[HSE06 on r2SCAN+rVV10 geometries] P21/c ZrO2 co-doped with 12.5% Gd on the cation sublattice and 6.25% F on the anion sublattice, fully relaxed, single Zr28Gd4O60F4 SQS (remark: not checked against measurements; 4f levels left out): HOMO energy relative to the polar Pca2_1 phase, anion-aligned = -0.02 eV, ΔE_CBM vs polar Pca21 phase (anion alignment) = -0.17 eV
[r2SCAN] indium gallium oxide (amorphous, 3 In per 1 Ga), In atom (bonded to 5 O; 2.92 Å from the defect) at interstitial H (charge -1; as a hydroxyl; nearest metals In at 2.3 Å, In at 2.4 Å, In at 2.7 Å, In at 2.9 Å and In at 2.9 Å) (remark: such values missed their lab check, which had only other elements; a learned potential made the glass; metals trap two of the electrons, and in HSE06 such forms are almost never as stable as charge +1): ¹¹⁵In quadrupole coupling C_Q (eQV_zz/h) = 201 MHz, EFG tensor asymmetry = 0.75
[rev-vdW-DF2] Cu_5 cluster on α-cristobalite SiO2(101) (2.4 OSiMe3/nm², 2.4 OH/nm²), lowest-energy geometry found, no chemical reaction with the support (remark: the same calculation in r2SCAN+rVV10 missed its lab check; may include a change of the surface itself; an atom lies within the surface; rests on an intact structure that is metastable against reacting with the surface; a cluster changed between flat and heaped in this method; the flat form isn't level): E_3 + E_2 − E_N (adsorbed clusters, N the total number of atoms) = 1.37 eV
[RPBE//rev-vdW-DF2] F-transfer step from adsorbed SiF(CH3)3 to the Pt(111) surface, SiF(CH3)3* → Si(CH3)3* + F* (remark: the reactant is unbound in this method, so this means little): forward activation barrier from the adsorbed reactant = 1.82 eV
[RPBE//r2SCAN+rVV10] (111) facet of SrF2, reaction Sr(en)* + 2 F* → Sr vacancy + SrF2(en)(g) (en = ethylenediamine) at a top Sr atom (originally bonded to 7 F), 1.29 nm² surface cell (remark: not checked against measurements): ΔE_des of the etch product = 4.16 eV
[r2SCAN+rVV10 on r2SCAN geometries] Cu (Fm-3m), cleavage fracture on a (111) plane decorated with Sn_Cu substitutional defects, Γ_Sn = 9.04 nm⁻² (1 per 2 primitive 2D cells), cell charge q = 0, cleaved between atomic planes spaced by 2.06 Å (remark: not checked against measurements; the guests by themselves already part the crystal): relaxed work of separation W_sep (both surfaces combined) = 1.762 J/m2
[LAK on r2SCAN geometries] a-In–Ga–Zn–O with cation ratio In:Ga:Zn = 1:1:4, O atom (bonded to 1 In, 1 Ga and 2 Zn; 3.25 Å from the defect) at an O vacancy holding one H (charge +1; as H on metal; the missing O was bonded to 1 In and 3 Zn; nearest metals Zn at 1.8 Å, Zn at 1.8 Å, Zn at 2.0 Å, In at 2.4 Å and Ga at 3.6 Å) (remark: such values missed their lab check; a learned potential made the glass): oxygen-17 quadrupolar coupling C_Q = 2.64 MHz
[r2SCAN] In2O3 in the Ia-3 structure with 2.08% substitution of O by Br (9.5×10²⁰ cm⁻³), periodic dopants in the neutral charge state, lattice vectors of the r2SCAN-relaxed undoped host, spin-orbit effects omitted (remark: not checked against measurements): ΔE_VBM (doped minus undoped, host cores aligned) = -0.030 eV, remaining spectral weight at the top of the valence band = 96 %, Br character of the VBM = 1.4 %, E_C(doped) − E_C(undoped) with the host cores aligned = -0.014 eV, Bloch character retained by the conduction band edge = 98 %, Br-projected weight of the conduction-band edge = 0.9 %
[r2SCAN+rVV10] H-terminated Ge(110) except at the reaction site, reaction Si(SiH3)4(g) → Si(SiH3)3* + SiH3* (dissociative adsorption) at two bonded surface atoms (bare Ge and bare Ge), 1.36 nm² surface cell (remark: this method missed its lab check on barriers): surface reaction barrier from the adsorbed reactant, E_act = 0.94 eV, transition-state energy relative to the separated reactants = 0.38 eV, reverse activation energy = 2.19 eV, max(E_j − E_i) over all states i and later states j of the reaction path = 0.94 eV
[r2SCAN+rVV10//rev-vdW-DF2] the reaction Cu(dmap)2* → Cu(dmap)* + dmap* on Al/Cu-terminated η2-CuAl(001) (axes b < c < a), dmap: 1-dimethylamino-2-propoxide (remark: this method puts whole depositions too far uphill): reaction energy with each species adsorbed separately = -0.54 eV
[HSE06 on r2SCAN geometries] Si (Fd-3m), Cr on Si's site at the 90° Shockley partial, Burgers vector 1/6⟨112⟩, line along ⟨110⟩, glide plane (111), core structure: glide set, with the double-period reconstruction, one defect per 15.4 Å of line (remark: the same calculation in r2SCAN missed its lab check): defect–dislocation binding energy at midgap E_F, q = -1 at the core and q = 0 in the bulk, positive for attraction = 0.86 eV, defect–dislocation binding energy for q = 0, positive for attraction = 0.59 eV, defect–dislocation binding energy for q = -1, positive for attraction = 1.16 eV
[RPBE//rev-vdW-DF2] H2(ads) on (Al,Sc)-terminated Al3Sc(111) with preadsorbed Al (16.4 nm⁻²), surface cell area 1.16 nm² (remark: the same calculation in rev-vdW-DF2 missed its lab check on clean surfaces): adsorption energy E_ads (negative = bound) = 0.01 eV